Calculations on Pb$_{4}$Na$_{15}$ (space group I$\bar{4}$3d) with r2SCAN yield an average Bader charge of Na of 0.71 e and an average Bader charge of Pb of -2.68 e. With r2SCAN, we obtain for AgF (space group P-6m2) an electron effective mass m$_{n}$* (density of states) of 0.39 m0, an effective density of states at the conduction band edge at 300 K of 6.1e+18 cm^-3, a hole effective mass of 2.8 m0, a hole DOS effective mass of 7.5 m0, a N$_{v}$ at 300 K of 5.1e+20 cm^-3 and a splitting of the top two valence bands of 0.37 eV. Calculations on Pt$_{4}$Co$_{3}$Mn (space group Pmma) with r2SCAN yield a mean Bader basin volume V$_{Bader}$ of Mn of 9.6 Å^3, a mean Bader basin volume V$_{Bader}$ of Co of 10.2 Å^3 and a mean Bader basin volume V$_{Bader}$ of Pt of 17.3 Å^3. With r2SCAN, we obtain for Th$_{6}$C$_{3}$N$_{2}$H (space group C2/m) a ρλ along the worst axis of 20.7 ×10⁻¹⁶ Ω m². Calculations on GaBr (space group C2/m) with HSE06 yield a calculated E$_{g}$ (direct) of 1.46 eV and a calculated energy gap including spin-orbit interaction of 1.16 eV. With r2SCAN, we obtain for MgNa$_{2}$B$_{4}$N$_{4}$H$_{20}$ (space group I4$_{1}$/a) a bandgap pressure coefficient α$_{P}$ of 128 meV/GPa, a calculated band gap volume deformation potential of -2.18 eV, a calculated hydrostatic deformation potential of the lowest direct gap (dE/d ln V) of -1.79 eV and a hydrostatic bulk modulus of 17.0 GPa. Calculations on Mg2AuGa2 (space group C2/m) with r2SCAN yield a width of the hyperbolic frequency range of 0.00 eV and a mean interband ε″ (800–2500 nm) of 41. With r2SCAN+U, we obtain for Ni$_{3}$Mn$_{2}$VP$_{6}$O$_{24}$ (space group R3) an average volume per atom of 12 Å3/atom. With r2SCAN, we obtain for Ga$_{5}$Sr$_{3}$ (space group Cmcm) an absorption cross section per particle volume (C$_{abs}$/V) for a small sphere immersed in water, 400 to 700 nm of 11 μm²/μm³ and an absorption cross section per particle volume (C$_{abs}$/V) for a small sphere immersed in water, 700 to 1350 nm of 4.3 μm²/μm³. With r2SCAN, we obtain for Sr$_{2}$H$_{3}$B$_{5}$O$_{11}$ (space group C2) a splitting of the top two valence bands of 0.03 eV. With r2SCAN+rVV10, we obtain for VOF$_{3}$ (space group P2$_{1}$2$_{1}$2$_{1}$) an EFG tensor eigenvalue V$_{zz}$ for V of 4.81 ×10²¹ V/m², an EFG asymmetry (V) of 0.94, a magnitude of e²qQ/h at the V site of 6.04 MHz, a V NQR frequency ν$_{NQR}$ (highest line) of 1.17 MHz, an EFG tensor eigenvalue V$_{zz}$ for O of -2.48 ×10²¹ V/m² and an EFG asymmetry (O) of 0.69. Calculations on Tc$_{2}$TlLiO$_{8}$ (space group C2/m) with HSE06 yield a calculated band gap E$_{g}$ of 3.8 eV. With r2SCAN+rVV10, we obtain for CoY$_{6}$Sb$_{2}$ (space group P$\bar{6}$2m) a bulk modulus B of 64 GPa. With r2SCAN, we obtain for Zr4In2CO (space group P-3m1) a heat of formation of -1.2 eV per atom. Calculations on Y$_{2}$SrH$_{8}$ (space group Immm) with r2SCAN yield an average Bader charge of Sr of 1.45 e, an average Bader charge of Y of 1.97 e and an average Bader charge of H of -0.67 e. With HSE06, we obtain for P2TeS6 (space group R3) a calculated E$_{g}$ (direct) of 2.40 eV, a calculated energy gap including spin-orbit interaction of 1.79 eV and a calculated minimum direct band gap with spin-orbit coupling of 2.15 eV. With r2SCAN shifted to the HSE06 gap, we obtain for NH$_{4}$BePO$_{4}$ (space group Pna2$_{1}$) an energy at which direct absorption first reaches 1 per micrometre of 8.54 eV, a calculated absorption edge offset above E$_{g}$ of 1.42 eV, an energy at which direct absorption first reaches 10 per micrometre of 9.19 eV, a direct optical absorption coefficient α at λ = 589 nm of 0.00 per μm and an ideal PCE at 0.5 μm absorber thickness (direct transitions only) of 0.0 %. With r2SCAN+rVV10, we obtain for SnY$_{4}$Sb$_{2}$Se (space group P2/m) a ρλ along the worst axis of 84.4 ×10⁻¹⁶ Ω m². Calculations on Cd$_{2}$TeS (space group P$\bar{4}$m2) with r2SCAN+rVV10 shifted to the HSE06 gap yield a RI (long-wavelength limit) of 2.53, an electronic contribution to the dielectric constant of 6.40, a n at 589 nm of 2.70, a long-wavelength birefringence of 0.014, a double refraction for 589 nm light of 0.105 and an energy at which direct absorption first reaches 1 per micrometre of 1.43 eV. With r2SCAN+rVV10, we obtain for C$_{12}$H$_{24}$N$_{10}$O$_{8}$Zn (space group P$\bar{1}$) a stiffness coefficient c$_{45}$ of 3.0 GPa, a stiffness coefficient c$_{46}$ of 0.0 GPa and a stiffness coefficient c$_{56}$ of 2.2 GPa. With r2SCAN+U, we obtain for VMnO$_{3}$ (space group Cmcm) a N$_{v}$ at 300 K of 7.9e+20 cm^-3, an E(VB) − E(VB−1) in the spin channel of the valence-band maximum of 0.00 eV and an energy distance to the opposite-spin VBM of 2.35 eV. Calculations on LaPt2Zn5 (space group Immm) with r2SCAN yield a lanthanum 5d occupation number per atom of 2.5, a DOS-weighted average of E − E$_{F}$ over occupied La 5d states of -2.48 eV, a lanthanum 4f occupation number per atom of 0.2, a DOS-weighted average of E − E$_{F}$ over occupied La 4f states of -1.94 eV, a platinum 5d occupation number per atom of 9.3 and a DOS-weighted average of E − E$_{F}$ over occupied Pt 5d states of -3.48 eV. With r2SCAN, we obtain for Cu$_{3}$IrSr$_{2}$Ge$_{4}$ (space group P$\bar{4}$m2) a width of the hyperbolic frequency range of 0.00 eV and a mean interband ε″ (800–2500 nm) of 34. Calculations on AuPbLiSe$_{2}$ (space group P2/c) with r2SCAN+rVV10 yield an electron band mass of 0.32 m0.